Computed values

- monoclinic Ga4AlBN4Sb2 in Cm: optB88-vdW volume 15.6 Å³/atom
- Zr2Ni2Ag in P4/mbm: EV93 calculated band gap 0.00 eV
- rhombohedral TiNbMo4Ru2 in R-3m: HISS density of states within about 0.2 eV of the Fermi level 0.706 states/eV per atom
- Hf4TiN5 in I4/m, (110) surface, 14.9 Å film: r2SCAN mean distance to the nearest neighbour 2.168 Å, distance between the film's outermost nuclei 13.93 Å, shortest distance between two atoms 2.080 Å
- trigonal Ti2CuAl3 in P3m1: OFR2 density of states within about 0.4 eV of the Fermi level 0.705 states/eV per atom
- V4Au2CN in P-3m1, (10-10) surface, 5.0 Å film: PBEsol+SOC magnetic moment 0.35 μB/atom
- orthorhombic K2TlBr3 in Immm, (001) facet, t_film = 13.9 Å: SCAN+rVV10 ionization potential 5.31 eV
- Sr2Au2Al in Fdd2, neutral O interstitial, 30-atom cell: PBEsol density of states within about 0.4 eV of the Fermi level 0.516 states/eV per atom
- WTi2VC4, (11-20) slab, around 8 Å in thickness: r2SCAN work function 4.09 eV
- tetragonal CaCu9Cd2 in P4/mbm, (100) facet, t_film = 8.3 Å: HISS density of states within about 0.2 eV of the Fermi level 0.267 states/eV per atom
- tetragonal Ge5Si3 in P-4m2, Sb substituting for Ge (SbGe) (site 3 of 3), 1 out of 20: r2SCAN substitution energy 1.06 eV
- monoclinic Hf8C2N3 in C2/m, (110) facet, t_film = 11.0 Å: r²SCAN+SOC density of states within about 0.2 eV of the Fermi level 0.598 states/eV per atom
- orthorhombic La2AlSi in Pmc2_1, neutral Al-on-La antisite defect (AlLa) (7-fold site), 32-atom supercell, referenced to the pure elements: r2SCAN formation energy 2.07 eV
- orthorhombic dichromium boride in Fddd, (010) facet, t_film = 5.5 Å: r2SCAN work function 4.05 eV [expt.: Cr2B (Fddd): work function = 2.46 eV (extrapolated to 0 K from linear high-temperature dependence)]
- tetragonal Nb3WMo4 in P4/mmm, Ti substituting for W (TiW), 1 out of 4: PBEsol density of states within about 0.4 eV of the Fermi level 0.636 states/eV per atom
- rock-salt magnesium selenide in Fm-3m, Cl substituting for Se (ClSe), 1 out of 27: PBEsol (remark: doubtful) substitution energy 0.18 eV